When Sn2TiZrS2Se6 [No. 8] is calculated with optB88-vdW (remark: doubtful: the cell and its end members may not have kept one structure), the energy of mixing from TiSnSSe3 and ZrSnSSe3 in the P3m1 structure is 2.172 meV/atom.